Simulation summary

near-interface V_W in a-HfO2/1L WSe2, z = 3.2 Å into the ML WSe2 from interface 1, site with 6 Se nearest neighbours | r2SCAN+rVV10 (remark: one site in one model; shallow levels aren't counted; the carrier is trapped on other atoms nearby; the defect moves or rebonds away from this site; a broken-symmetry spin state) | lowest-energy charge state when the Fermi level lies at the monolayer WSe2 valence-band edge 2 e | most stable charge state for EF at the CBM of single-layer WSe2 -4 e